the surface reaction SiHCl_ads → SiH_ads + Cl_ads on single-crystal Mo(110) was studied in rev-vdW-DF2 (remark: not checked against measurements), where its reaction energy (each species adsorbed separately) equals -0.96 eV.
The reaction 2 P (top layer) → P2(g) + a dimer vacancy (desorption of a group V dimer) at the two atoms of one dimer (bare P and bare P) on clean Si(001)-(2×1) (periodic surface cell, 2.36 nm²) was studied in RPBE//r2SCAN+rVV10 (remark: not checked against measurements; its electronic state is in doubt), where its reaction energy (to the separated products) equals 4.10 eV.
Within r2SCAN on r2SCAN+rVV10 geometries, the reaction Si-C + H2O → Si-OH + H-C of one molecule with one Si-C bond in amorphous hydrogenated silicon carbonitride (a-SiCN:H) containing 39 at.% hydrogen (Si36N22C28H54 model) (1.92 Å bond selected for a low-energy activated complex, first shell of 2 N and 2 C for the attacked Si, 1 H and 3 Si for the leaving C, Si–C–neighbor angles 93°, 102°, 146°) (remark: the same calculation in r2SCAN+rVV10 missed its lab check on reaction energies; the glass is a bond-switching model) is found to have a reaction energy (from the free gas and the empty glass, negative if favourable) of -0.90 eV.
Within rev-vdW-DF2, surface decomposition of SiH3CH3* to SiH2CH3* + H* on the Si termination of TiSi2(111) in the C54 phase (remark: not checked against measurements) is found to have a reaction energy (each species adsorbed separately) of -0.37 eV.
the elementary step SiFN(CH3)2* → N(CH3)2* + SiF* on Si-terminated RhSi(011) in the MnP structure (b < a < c setting) was studied in optB88-vdW//rev-vdW-DF2 (remark: not checked against measurements), where its reaction energy (each species adsorbed separately) equals 0.62 eV.
Al–I bond cleavage in Al(acac)I* giving Al(acac)* + I* on Al3Sc(111) with Al/Sc termination (acac: acetylacetonate) was studied in rev-vdW-DF2 (remark: this method puts whole depositions too far uphill), where its reaction energy (each species adsorbed separately) equals 0.14 eV.
Within optB88-vdW//rev-vdW-DF2, the surface reaction CH2CHC_ads → CHCHC_ads + H_ads on single-crystal Ir(211) (remark: not checked against measurements) is found to have a reaction energy (each species adsorbed separately) of -0.56 eV.
Within RPBE//rev-vdW-DF2, the elementary step *NO → *N + *O on the Si-terminated (110) surface of Mo3Si (remark: not checked against measurements) is found to have a reaction energy (each species adsorbed separately) of -1.65 eV.
Within r2SCAN+rVV10//rev-vdW-DF2, the fragmentation of Ru(10-11)-bound BN(C(CH3)(NCH3))(CH3) into adsorbed atomic boron and adsorbed N,N'-dimethylacetamidinate (Me-amd) (Me-amd: N,N'-dimethylacetamidinate) (remark: not checked against measurements) is found to have a reaction energy (each species adsorbed separately) of -0.26 eV.
Within ωB97M-V//r2SCAN+rVV10, the reaction O-H* + Ru(EtCp)2 → O-Ru(EtCp)* + EtCpH (Ru(EtCp)2 = bis(ethylcyclopentadienyl)ruthenium) at a full inhibitor layer of trimethoxy(propyl)silane (bound by Si(nPr)(OMe)3 + H* → SiC5H13O2* + CH4O; 1.6 per nm²), less one molecule per cell, on a-Ta2O5 with an OH site density of 4.7 sites/nm² (simulation cell cross-section 1.27 nm²) (remark: not checked against measurements; one patch of a glass that a learned potential made; the slab has a lower form) is found to have a reaction energy (from the separated reactants to the adsorbed products) of -0.37 eV and a reaction energy (from the separated reactants to the separated products) of 1.59 eV.
Within RPBE//rev-vdW-DF2, the surface reaction CH3N(CH2)CH3_ads → CH3N(CH)CH3_ads + H_ads on single-crystal W(110) (remark: not checked against measurements) is found to have a reaction energy (each species adsorbed separately) of -0.47 eV.
Within PBE0-D3(BJ) on r2SCAN+rVV10 geometries, the reaction Si-C + NH3 → Si-NH2 + H-C of one molecule with one Si-C bond in OSG (SiCOH) with a Si-CH2-Si to Si-O-Si ratio of 1:3 (Si32C16O48H32 cell) (1.88 Å bond selected for a low-energy activated complex, first shell of 1 O and 3 C for the attacked Si, 2 H and 2 Si for the leaving C, Si–C–neighbor angles 103°, 112°, 120°) (remark: the same calculation in r2SCAN+rVV10 missed its lab check on reaction energies; the glass is a bond-switching model) is found to have a reaction energy (from the free gas and the empty glass, negative if favourable) of -0.38 eV.
the splitting of adsorbed CHCHCH into adsorbed CHCCH and one hydrogen adatom on the silicon-terminated (10-11) plane of hexagonal MoSi2 was studied in RPBE//rev-vdW-DF2 (remark: not checked against measurements), where its reaction energy (each species adsorbed separately) equals 0.13 eV.
the reaction CHCHO* → C2H2* + O* on Ni(111) was studied in r2SCAN+rVV10//rev-vdW-DF2 (remark: not checked against measurements), where its reaction energy (each species adsorbed separately) equals -0.72 eV.
Within r2SCAN+rVV10//rev-vdW-DF2, the reaction CH3C* → CH3* + C* on Sc/Si-terminated ScSi(010) (axes c < a < b) (remark: not checked against measurements; the program warned about an electronic state) is found to have a reaction energy (each species adsorbed separately) of 0.38 eV.
Within r2SCAN+rVV10//rev-vdW-DF2, the surface reaction CHNH_ads → CNH_ads + H_ads on single-crystal Co(0001) (remark: not checked against measurements) is found to have a reaction energy (each species adsorbed separately) of 0.29 eV.